Os on Zn's site in wurtzite ZnO in P63mc (charge +3, spin 1/2, about Cs symmetry, nucleus: Zn with 4 O at 1.95 to 2.08 Å, 3.43 Å from the atom with the most spin) was studied in HSE06, where its quadrupole coupling eQVzz/h of ⁶⁷Zn equals 14.9 MHz, its field-gradient asymmetry η equals 0.19, its net spin on the atom (in its Voronoi cell) equals 0.006 electrons, its net s spin on the atom (in its PAW sphere) equals 0.002 electrons, its net p spin on the atom (in its PAW sphere) equals 0.003 electrons and its net d spin on the atom (in its PAW sphere) equals 0.002 electrons.